Simulation summary

When O2 on H-terminated diamond(100)-(2×1), one H per dimer atom (molecular adsorbate, areal density 0.99 nm⁻²) is calculated with r²SCAN+rVV10, the shortest nonbonded O···H distance between adsorbate O and surface H is 2.72 Å and the maximum adsorption-induced O–O bond length change is 0.002 Å.

When a freestanding (110)-oriented cubic fluorite CeO2 (Fm-3m) film 8 cation layers thick (42 Å² surface cell, 2 HF added to each of the top and bottom faces) is calculated with r²SCAN+rVV10 (remark: not checked against measurements), the tensile (+) or compressive (−) surface stress along the cell's 5.43 Å axis is -0.66 N/m, the surface stress ⊥ 5.43 Å cell edge (+ tensile, − compressive) is 1.27 N/m and the surface shear stress magnitude along the 5.43 Å cell vector is 0.01 N/m.

We ran transition-state theory on r²SCAN+rVV10 on the reaction C2H5S* + H2 → EtSH + H* at a full inhibitor layer of ethanethiol (bound by EtSH + OH* → C2H5S* + H2O; 4.5 per nm²) on OH-terminated amorphous Al2O3 (7.2 OH nm⁻²) (surface cell area 1.11 nm², p = 10 Pa) (remark: this method missed its lab check on layers' densities and losses; one patch of a glass that a learned potential made; the slab has a lower form) and found that its activation energy from the local Arrhenius slope for gaseous product desorption at 250 °C is 0.62 eV, its log10 A (s⁻¹) for desorption of the gaseous product at 250 °C is 16.6 and its lg(k_des/s⁻¹) for gaseous product desorption, T = 250 °C is 10.7.

We ran r²SCAN+rVV10 on a W atom (in F3W; bonded to 3 F, and to 2 Mo of the surface) of the adsorbed product of the step WF4* → WF3* + F* (earlier: WF6 dissociates at its bond to F, then the fragment gives F to the face) on adsorbate-free Mo(110) (surface coverage 0.89 nm⁻²) (remark: the product may have lower forms) and found that its d_min(W–F) is 1.90 Å, its longest W–F bond length is 1.99 Å, its length of the shortest bond from tungsten to surface molybdenum is 2.55 Å, its maximum bond length r_max(W–Mo_surf) is 2.58 Å and its height h above the top non-H atom of the adsorbate-free slab is 2.0 Å.

We ran rev-vdW-DF2 on H adatom on N/Ti-terminated TiN(100) (remark: this method missed its lab check) and found that its formation energy E_f with respect to gaseous H2 is 0.25 eV.

When gaseous TaH (name: tantalum monohydride) is calculated with B2GP-PLYP-D3(BJ)//ωB97X-D3(BJ) (remark: not checked against measurements; includes a large, rough spin-orbit shift; a ground state's spin is unsure), the vertical ionisation energy (VIE) is 7.22 eV and the adiabatic ionization potential is 7.22 eV.

We ran DFT (r2SCAN) on an O atom (neighbours Ga at 1.89 Å (which has 5 O), Ga at 2.05 Å (5 O), Ga at 2.07 Å (4 O), Ga at 2.16 Å (5 O); 3.45 Å from the defect) at an O vacancy (charge +2; the missing O was bonded to 3 Ga; nearest metals Ga at 2.4 Å, Ga at 2.5 Å, Ga at 2.6 Å, Ga at 3.5 Å and Ga at 3.5 Å) in non-crystalline Ga2O3 (remark: not checked against measurements; a learned potential made the glass; includes a lasting rearrangement of the glass; without the cell's charged background, about 0.2 eV higher per unit of positive charge; with the core hole its sign may differ) and found that its initial-state oxygen 1s core-electron binding energy minus its mean value in the film without defects is 0.19 eV and its initial-state ΔBE(O 1s) vs. the same atom without the defect is 0.71 eV.

When MoO2Cl2 on an a-InGaZnO4 surface with an OH density of 6.9 nm⁻² (molecular adsorbate, areal density 0.86 nm⁻²) is calculated with ωB97M-V//r²SCAN+rVV10 (remark: not checked against measurements; partly dissociated, with a bond stretched by over 18%; one small patch, and a learned potential made the glass; the surface is metastable, as it has a lower form; at best metastable, as a reacted form is lower in r2SCAN+rVV10; a bond of the surface opens), the ΔE_ads (negative means binding) is -1.79 eV.